First-principles data

According to DFT-PBEsol, the band of the O-H stretch of hydrogen-bonded OH bonded to Ge (mixed with the O-H stretch of hydrogen-bonded OH bonded to Si; the lower in wavenumber of 2 such; one mode per cell) at the reacting site before the step Ge-O-H* + HfCl4 → Ge-O-HfCl3* + HCl (earlier: GeCl4 binds at O-H and loses Cl as HCl, then H2O replaces the grafted group's Cl with OH, releasing HCl (three times)) on hydroxylated α-cristobalite SiO2(101) (single silanols, 4.9 OH/nm²) (computational cell 1.6 nm² in area) has a mean internuclear distance r of the bonds taking part in the stretch of 1.009 angstrom.